DFT results

crystal & symmetry & functional & formation energy [eV atom⁻¹] \\
\hline
SnZnF$_{4}$ & No. 15 & r²SCAN & -2.39 \\